| Formula | Functional | Result |
|---|---|---|
| O on Tc–W–Tc(0001) under +7.5% strain | BEEF-vdW (VASP, free layers: 2, k points: 12, layers: 4, spin orbit: False) | energy of adsorption of oxygen at 1/4 ML surface coverage -3.78 eV; ν_⊥(O) at 1/4 ML 435 cm-1 |
| Σ7(123) molybdenum grain boundary containing an interstitial sulfur impurity at site 2 | r²SCAN (our DFT code, on a learned potential's structure, mesh ang: 32) | segregation energy per point defect -2.89 eV |
| O2 on a monolayer of Pd on Os(0001), bare | HSE06 (our DFT code, layers: 4, spin orbit: False) | E_a for O2 dissociation 1.41 eV; E_ads(O2, dissociative) -0.17 eV; work function Φ before O2 reaches the surface 4.96 eV |
| a Σ11(113) grain boundary in Mo | LDA (CP2K, unrelaxed, basis: double-ζ polarised, mesh ang: 28, transmission mesh ang: 130) | specific resistance AR 0.829 fΩ m² |
| O2 on a one-atom-thick Ru overlayer on Re(0001) in the presence of 3/4 ML of O adatoms | BEEF-vdW (VASP) | E_a for O2 dissociation 0.40 eV; E_ads(O2, dissociative) -2.88 eV; work function Φ before O2 reaches the surface 6.60 eV |
| Σ13(510) grain boundary in Cu with C at interstitial site 1, O at the roomy substitutional site and a vacancy at the tight site | HSE06 (our DFT code, on a learned potential's structure, coarse mesh) | segregation energy per point defect -0.91 eV |
| B hopping along Si⁰-Si²⁺-O at a Si(001)/SiO2 interface, model B (entry 34: Si-Si 2.34 Å, Si-O-Si 145°) | r²SCAN (VASP, on a learned potential's structure, repeats: 2x2x1) | formation energy referenced to the atom in crystalline Si 1.78 eV |
| interfacial Bi migration in Si(001)/SiO2 (model B, path Si⁰-Si¹⁺-O, entry 66: r(Si-Si) = 2.44 Å, θ(Si-O-Si) = 167°) | HSE06 | formation energy referenced to the atom in crystalline Si 2.10 eV |